| Crystal | Space group | Case | Functional | Electron affinity [eV] |
|---|---|---|---|---|
| Ba2MgSeO6(1 1 0) slab | Fm-3m | 11.2 Å thick film | HSE06 | 3.67 |
| Cs2NiBr5 | I4mm | (100) surface, 18.8 Å film | HSE06 | 5.82 |
| MgPb2SSe2(0 1 0) slab | Imm2 | 11.8 Å thick film | rSCAN | 3.23 |
| wolframite InTaO4(0 0 1) slab | P2/c | 7.8 Å thick film | HSEsol | 3.55 |